DFT results

## free-standing (010) slab of polar orthorhombic (Pca21) Hf₀.₅Zr₀.₅O₂ with 8 cation layers, polar c axis, layer-by-layer Hf/Zr ordering, no adsorbates
HSE06 on r2SCAN+rVV10 geometries results
remark: this method missed its lab check; the k-mesh can miss a band edge
IP (bulk VBM, average of both sides): 8.43 eV

## IGZO (InGaZnO₄) (P2/m), native O interstitial (Oᵢ), Ga and Zn ordered in rows, charge +1, spin 1/2, about Cs symmetry, nucleus: In with 6 O at 2.16 to 2.24 Å, 4.64 Å from the atom with the most spin
DD-PBE0 on HSE06 geometries results
remark: the state is in doubt
¹¹⁵In nuclear quadrupole coupling constant: 189 MHz
spin density integrated over the atom's Voronoi cell: -0.001 electrons

## reaction NH3* → NH2* + H* on Ru(0001) precovered with 1.3 dmpd per nm², 1.59 nm² cell, dmpd: 2,4-dimethylpentadienyl
harmonic transition-state theory on RPBE//rev-vdW-DF2 results
log10 k_fwd (s⁻¹) at 200 °C: 2.7
log10 k_fwd (s⁻¹) at 300 °C: 4.4
log10 k_fwd (s⁻¹) at 400 °C: 5.7
300 °C reverse rate constant per site at unit coverages, log10(k/s⁻¹): 2.5

## a-SiO₂ with a surface OH coverage of 4.1 per nm², reaction [C5H9O2]* + MoCl5 → Cl* + [C5H9O2]MoCl4 at a full inhibitor layer of pivalic acid (bound by tBuCOOH + OH* → C5H9O2* + H2O; 2.8 per nm²), slab cell with a surface area of 1.45 nm²
r2SCAN+rVV10 results
remark: an unconfirmed saddle; one patch of a glass that a learned potential made; the slab has a lower form
dTS(Mo–O), reacting atoms: 3.59 Å
dTS(Cl–Si), reacting atoms: 2.23 Å
dTS(Mo–Cl), reacting atoms: 2.63 Å
dTS(O–Si), reacting atoms: 2.10 Å

## amorphous mixed oxide of indium, gallium and zinc in the atomic proportions 2:2:1, O atom (bonded to 2 In and 1 Ga; 3.24 Å from the defect) at interstitial H (charge -1; as H on metal; nearest metals Ga at 1.8 Å, Zn at 1.9 Å, In at 2.0 Å, Ga at 3.3 Å and Zn at 3.7 Å)
HSE06 on r2SCAN geometries results
remark: such values missed their lab check; a learned potential made the glass; usually not the lowest form at this charge
¹⁷O quadrupolar coupling constant C_Q: 5.13 MHz

## surface reaction CHCHCCHCHO_ads → CHCHCCHCO_ads + H_ads on single-crystal Cu(111)
harmonic transition-state theory on r2SCAN+rVV10//rev-vdW-DF2 results
remark: the same calculation in rev-vdW-DF2 missed its lab check on barriers
log10 k_fwd (s⁻¹) at 200 °C: 5.4
log10 k_fwd (s⁻¹) at 300 °C: 6.8
log10 k_fwd (s⁻¹) at 400 °C: 7.8
300 °C reverse rate constant per site at unit coverages, log10(k/s⁻¹): 8.7

## monoclinic zirconium oxide, As-on-Zr substitution (As_Zr), charge 0, spin 1/2, about C1 symmetry, nucleus: O with 1 As at 2.15 Å and 3 Zr at 2.18 to 2.33 Å, 2.15 Å from the atom with the most spin
DFT-HSE06 results
remark: this charge is never the stable one
isotropic ¹⁷O hyperfine constant A_iso: -59.4 MHz
¹⁷O axial hyperfine parameter b with A∥ = a + 2b: -28.2 MHz
electric quadrupole interaction constant eQV_zz/h of O-17: -3.92 MHz
EFG asymmetry parameter η: 0.07
spin density integrated over the atom's Voronoi cell: 0.176 electrons
integrated s spin density inside the atomic PAW sphere: 0.008 electrons

## substitutional nitrogen impurity (N_O) in amorphous In-Ga-Zn-O of composition In:Ga:Zn = 3:1:1, threefold O site in the pristine host, with Zn at 1.92 Å and In at 2.06 and 2.08 Å
DFT-HSE06 results
remark: a learned potential made the glass; not checked against measurements, and a related check on crystals missed; the RPA puts such levels lower in energy; one site in one model
E_CBM - E(+/−): 0.65 eV

## Σ59 [112̄](71̄3) STGB in FCC Ir
RPBE results
remark: not checked against measurements
work of separation of the interface: 3.80 J m⁻²

## OH-covered monoclinic HfO₂(1̄11) (2.3 terminal OH nm⁻², 2.3 bridging OH nm⁻²), band of the bend of OH bonded to two Hf (mixed with the Hf-O stretch of OH bonded to two Hf; the 4th highest in wavenumber of 5 such; one mode per cell) at the reacting site after the step O-H* + HfCl4 → O-HfCl3* + HCl, A_cell = 1.3 nm²
rev-vdW-DF2 results
remark: not checked against measurements; the product may have lower forms; less sure, as it couples to atoms that were held
integrated IR absorption intensity per cell, polarised along the surface normal: 0.2 km/mol

## bare Si(100), with buckled dimers (p(2×2)), Cl atom (bonded to S, and to Si of the surface; one of 2 alike) of intact adsorbed SOCl2, coverage 0.85 per nm²
HSE06 ΔSCF on r2SCAN+rVV10 geometries results
remark: not checked against measurements; at best metastable, as a reacted form is lower; a bond of the surface opens; less sure, as electrons probably drifted into a level that the hole pulls down
Cl 2p3/2 CLS vs. S-bonded Cl in gas-phase SOCl₂: -2.14 eV

## clean TiN (100) facet, tricarbonyl(trimethylenemethane)ruthenium adsorbed on a full inhibitor layer of aniline (bound by aniline → C6H6N* + ½ H2; 4.5 per nm²), slab cell with a surface area of 1.78 nm²
rev-vdW-DF2//r2SCAN+rVV10 results
remark: not checked against measurements; its electronic state is in doubt
molecular ΔE_ads (negative for binding): -0.35 eV